Computed values

[PBEsol on r2SCAN geometries] indium interstitial in hydrogenated silicon nitride glass (SiN:H), 20 at.% hydrogen, charge +3, Fermi level at mid-gap, mean over cells' lowest sites (remark: not checked against measurements; the glass is a bond-switching model; the guest binds to a flaw of the glass in some cells): solution energy relative to bulk In = 4.70 eV, formation energy with μ_In set to the energy of an isolated In atom = 1.98 eV
[ωB97M-V/SMD//B3LYP-D4] Si–C bond cleavage in the SiC or SiCO cluster model Si(OH)3-CH2SiH3 by F⁻ in aqueous solution, 4 further explicit waters, etchant at 1 mol/L, associative path (remark: this method missed its lab check): reactant complex (RC) electronic energy relative to infinitely separated reactants = -62.6 kJ mol⁻¹, electronic energy of the first saddle point (Si–F bond formation) measured from the separated reactants = -19.8 kJ mol⁻¹, electronic energy of the adduct intermediate relative to the separated reactants = -39.9 kJ mol⁻¹, electronic energy of TS2 (Si-C bond cleavage and H transfer) relative to the separated reactants = 73.9 kJ mol⁻¹, ΔEel(separated reactants → product complex) = -124.0 kJ mol⁻¹
[r2SCAN on r2SCAN+rVV10 geometries] hydrogenated amorphous SiC with 42 atomic percent hydrogen (simulated as Si40C44H60), reaction Si-H + H2O → Si-OH + H2 of one molecule with one Si-H bond, at one 1.49 Å bond picked for a low transition state, with the attacked Si bonded to H at 1.49, C at 1.86, C at 1.90 and C at 1.92 Å, and the leaving H to 1 Si (remark: barely checked against measurements; the glass is a bond-switching model; probably about 0.2 eV too low, to judge by coupled cluster on molecules): transition-state energy relative to the gas-phase molecule and pristine glass = 1.39 eV, Ea (from the molecule's lowest state next to the bond) = 1.63 eV
[rev-vdW-DF2 on r2SCAN+rVV10 geometries] hydrogenated amorphous silicon carbonitride (a-SiCN:H, 21 at.% H, Si46N32C26H28 cell), reaction Si-N + H2O → Si-OH + H-N of one molecule with one Si-N bond, mean over 3 typical bonds (remark: barely checked against measurements; the glass is a bond-switching model; this glass's gap and easiest reactions may be those of defects; probably about 0.2 eV too low, to judge by coupled cluster on molecules; many such bonds gave no path; at some sites the attacked bond doesn't fully break; at some sites a higher saddle may lie on the way): transition-state energy relative to the gas-phase molecule and pristine glass = 1.61 eV
[rev-vdW-DF2] parallel-stacked bilayer BN (Ab Bc registry), at +2% biaxial strain, sites lettered from the bottom, anions in capitals (remark: not checked against measurements): valence-band maximum (VBM) vs. vacuum above the slab = -5.964 eV, CBM energy referenced to the top-surface vacuum level = -1.632 eV
[r2SCAN+rVV10//rev-vdW-DF2] H2 adspecies on the Si-terminated (011) surface of IrSi (cell axes b < a < c) (remark: the same calculation in rev-vdW-DF2 missed its lab check): adsorption energy, with more negative values meaning stronger binding = -0.07 eV
[r2SCAN + spin-orbit coupling] Mo3Al2C [P4132], r2SCAN structure: average carrier speed at the Fermi level = 2.16 ×10⁵ m/s
[r2SCAN ΔSCF] amorphous InGaZnO4 of low density (5.24 g/cm³), In atom (with a share of the trapped electrons; neighbours O at 2.08, 2.30, 2.40 and 2.42 Å; nearest metal Zn at 2.78 Å; 4.0 Å from the defect) at interstitial H (charge -1; as a hydroxyl; nearest metals Ga at 2.4 Å, Zn at 2.5 Å, Ga at 2.6 Å, Zn at 2.6 Å and Zn at 3.0 Å) (remark: not checked against measurements; a learned potential made the glass; metals trap two of the electrons, and in HSE06 such forms are almost never as stable as charge +1; includes a lasting rearrangement of the glass; without the cell's charged background, about 0.2 eV higher per unit of positive charge): ΔEB(In 3d) with respect to the pristine-film In average = -0.09 eV
[r2SCAN on r2SCAN+rVV10 geometries] α-cristobalite SiO2(101) surface with 4.9 single silanol groups per nm², adsorbed product of the step O-SiH3* + O3 → O-SiH2(OOOH)* (earlier: SiH3(NiPr2) binds at O-H and loses NiPr2 as HNiPr2), coverage 0.61 per nm² (remark: the product may have lower forms): adsorption-induced vacuum level shift ΔE_vac (relative to the surface without adsorbate) = 0.17 eV
[rev-vdW-DF2] Co/Si-terminated CoSi2(110) with adsorbed SiH3SiH (remark: some starts fell apart, so it may be short-lived): total net Bader charge summed over the adsorbate atoms = 0.07 e, work function change upon adsorption at one adsorbate per 1.21 nm² = -0.04 eV, largest harmonic frequency of the adsorbed species = 2078 cm⁻¹
[CCSD(T)//ωB97X-D3(BJ)] gas-phase DI process e⁻ + RuBr(CO)3 → 2e⁻ + RuBr(CO)2⁺ + CO (remark: not checked against measurements): thermodynamic energy threshold E_thr at 0 K = 9.86 eV
[CCSD(T)//PBE0-D3(BJ)] gas-phase reaction [BeF2]2 → 2 BeF2 (remark: not checked against measurements): enthalpy change of dissociation at 298 K = 150.0 kJ mol⁻¹
[optB86b-vdW] bilayer of WSSe (S-W-Se from the bottom) on MoSSe (Se-Mo-S from the bottom) sliding from AbA BcB to AbA CaC stacking, sites lettered from the bottom, anions in capitals, strained to a common lattice (remark: not checked against measurements): lattice constant = 3.229 Å, change in the electrostatic potential step (top vacuum minus bottom vacuum) = 140.0 mV, switchable 2D polarization (half the absolute change in out-of-plane dipole moment per unit area) = 0.620 pC/m
[B2GP-PLYP-D3(BJ)//ωB97X-D3(BJ)] gaseous Fe(C2Me2)(CO)3, name: (2-butyne)tricarbonyliron (remark: not checked against measurements; the double hybrid and the other functionals disagree): ionization energy without geometry relaxation = 8.94 eV
[r2SCAN ΔSCF on r2SCAN+rVV10 geometries] Mo(110) with half a monolayer of O adsorbed at three-fold hollows in a (2×1) pattern, surface Mo atom (bonded to O and 9 Mo, and to N and 2 F of the adsorbate; 0.9 Å below the adsorbate-free surface's top heavy atom) beside reacted NF3 (split into N (on Mo) and 3 × F (on Mo)), coverage 0.89 per nm² (remark: its lab check passed, but had no case like this; other products may be lower): Mo 3d5/2 BE (vs. EF, one-point calibration to experiment) = 228.65 eV, ΔEB(Mo 3d5/2) relative to the substrate line = 0.76 eV, initial-state contribution to the Mo 3d5/2 core-level shift relative to the substrate peak = 0.82 eV, core-hole screening contribution to the Mo 3d5/2 BE shift relative to the substrate signal = -0.06 eV
[HSE06 on r2SCAN+rVV10 geometries] Mo in place of Nb at the 180° domain wall on (11-20) in R3c LiNbO3, the Y wall, charge +1, defect at (0, 0, 0) of the non-polar parent's rhombohedral cell, one defect per 82 Å² of wall (remark: not checked against measurements; uncorrected for its images' field, which can attract the wall): barrier to the wall stepping through the defect in the more favourable direction = 0.243 eV, domain-wall step barrier through the defect, harder direction = 0.246 eV, maximum cumulative energy rise as the domain wall passes the defect, easier direction = 0.263 eV, overall barrier to wall passage through the defect, higher-barrier direction = 0.265 eV
[RPA@PBEsol//r2SCAN+rVV10] GaMe3 adsorbed on fluorinated monoclinic HfO2(-111), with 18.3 F per nm², coverage 0.76 per nm², intact (remark: not checked against measurements; the surface is metastable, as it has a lower form): Ead (negative values indicate attraction to the surface) = -0.44 eV
[TASK on r2SCAN+rVV10 geometries] ferroelectric Pca2_1 Hf0.5Zr0.5O2(001) film sandwiched between W(110) electrodes under short-circuit conditions, 8 cation planes thick, ordered alloy, bcc W strained to fit the film, abrupt single-domain model, polarization counted from cubic fluorite, with Ti in place of all the outermost cations at its top interface, at the top electrode (remark: the same calculation in r2SCAN+rVV10 missed its lab check; includes any change in the interface's bonding): ΔφBn on switching P from pointing toward the electrode to pointing away from it = -0.23 eV
[harmonic transition-state theory on r2SCAN+rVV10//rev-vdW-DF2] reaction Ru(C2H5)Cp(CO)2* → Ru(cyclo[CCHCHCHCH])(C2H5)(CO)2* + H* on Ru(10-15) (remark: the same calculation in rev-vdW-DF2 missed its lab check on barriers): 200 °C forward rate constant, log10(k/s⁻¹) = 9.7, 300 °C forward rate constant, log10(k/s⁻¹) = 10.2, 400 °C forward rate constant, log10(k/s⁻¹) = 10.5, log10 kb (s⁻¹ per site, unit coverages) at 300 °C = -7.3, log10 of the reaction probability per incident gas molecule at 300 °C = 0.0
[HSE06] Sc:HfO2, tetragonal P42/nmc, 6.25% cation-site substitution with 1.56% compensating and 3.12% additional uncompensated O-site vacancies, stress-free, one quasi-random Hf30Sc2O61 cell (remark: not checked against measurements; the tetragonal cell is distorted, and is tetragonal only on average): ⟨ε∞⟩ = 4.66
[PBEsol ΔSCF on r2SCAN geometries] 4H-SiC, F dopant on a C site paired with the C vacancy (F_C–V_C), 4H polytype, charge +1, on the C site with 4 Si at 1.89 Å and the C site with 4 Si at 1.88 to 1.90 Å, atom: F with 1 Si at 1.64 Å, part of the defect (remark: such values missed their lab check, which had only other elements; less sure, as charge may have moved towards the hole): F 1s XPS chemical shift vs. F on the C site (q = +1) = -0.80 eV
[rev-vdW-DF2 + harmonic transition-state theory] inward diffusion of O at the Si-terminated NiSi2(111) surface, 2.0 O atoms/nm², from its most stable site on the surface to that up to 2.58 Å deep (remark: not checked against measurements): common logarithm of the first-order rate constant (s⁻¹) at 200 °C = -5.3, common logarithm of the first-order rate constant (s⁻¹) at 300 °C = -2.1, common logarithm of the first-order rate constant (s⁻¹) at 400 °C = 0.0
[r2SCAN+rVV10] Pd adatom on a freestanding 2H-MoSe2 monolayer (remark: such values missed their lab check): trap level Et − Ev (+/0) = -0.25 eV, trap depth Ec − Et (+/0) = 1.82 eV, charge-state transition energy E(+1/0) on the absolute vacuum scale = -5.83 eV
[r2SCAN+rVV10] single Cu adatom on the Ta(110) surface alloy with 25 at.% Al in the outermost layer (remark: the added element's arrangement is assumed): shortest distance to an Ta atom at the most stable adsorption site = 2.55 Å, adsorption height at the most stable site, measured from the clean surface's topmost atom = 1.67 Å, Bader charge at the lowest-energy site = -0.60 e, abs(ms) of the adatom from Hirshfeld partitioning, lowest-energy adsorption site = 0.00 μ_B